Within PBEsol, Gd3Pd5 (space group Cmcm) is found to have a B_0 of 109 GPa.
cubic ordered BaHf₀.₅Ti₀.₅O₃ (space group Fm3̄m) was studied in r2SCAN+rVV10, where its magnetic moment equals 0.00 μB per atom.
Within r2SCAN, the (101) surface plane of tetragonal Sr₂Bi (space group I4/mmm) is found to have a surface energy σ of 0.50 J/m2.
The (110) surface plane of CsCl-type ZrZn was studied in r2SCAN (remark: on (110)), where its ΔE‡_diss from H₂(g) (r²SCAN) equals 0 eV.
Within r2SCAN+rVV10, the (100) surface plane of tetragonal Ca₄Sb₂Te (space group I4̄2d) is found to have a surface energy σ of 0.70 J/m2.
hexagonal ZrPt₃ (space group P6₃/mmc) was studied in r2SCAN, where its volumetric mass density equals 17.24 g cm⁻³, its cohesive energy E_c equals 6.78 eV atom⁻¹ and its N(E_F) equals 0.18 per eV per atom.
Within r2SCAN+rVV10, tetragonal Cs₃Pt₂Hg₇ (space group I4/mmm) is found to have an elongation of the Wulff shape of 1, a flatness of the equilibrium crystal shape of 2.23, an area fraction of the dominant facet family in the Wulff shape of 54 %, a Wulff-shape surface energy Σγ_hkl A_hkl/ΣA_hkl of 0.32 J/m2 and an energy of formation of a 5 nm nanocrystal of -0.179 eV atom⁻¹.
Within r2SCAN+rVV10, the (110) surface plane of CsCl-type ScAu is found to have a work function of 3.79 eV.
cubic SrTiO₃ was studied in r2SCAN+U+rVV10, where its ΔH_f equals -3.48 eV atom⁻¹. Experiment gives it a formation enthalpy of -400.9 kcal/mol, or -3.477 eV/atom (298 K).
Ca7PbCu16S16 (space group P-3m1) was studied in r2SCANh, where its calculated E_gap equals 2.33 eV.
triclinic Hg₇Cd₈OsTe₈S₈ (space group P1) was studied in r2SCAN+rVV10, where its modulus of rigidity equals 13 GPa and its Young's modulus equals 35 GPa.
Aluminum in an interstitial position in monoclinic Sn₃GeO₅ (space group P2₁) was studied in a hydrogen-like model (on r2SCAN's band mass) (remark: a hydrogen-like estimate), where its donor ionization energy equals 0.02 eV.
monoclinic Pb₈Sn₇TaTe₁₆ (space group Cm) was studied in r2SCAN+rVV10, where its magnetic moment equals 0.09 μB per atom.
Within PBEsol, Zr2Mo2C3 (space group C2/m) is found to have a volumetric mass density of 7.58 g cm⁻³, an E_hull (compound itself excluded from the hull) of -10 meV/atom and a N(E_F) of 0.48 per eV per atom.
Within r2SCAN+rVV10, Zr4GeTe5 (space group C2/m) is found to have a modulus of rigidity of 24 GPa and a Young's modulus of 60 GPa.
The (110) surface plane of orthorhombic Ti₂Pt₃ (space group Cmcm) was studied in r2SCAN, where its work function equals 4.10 eV.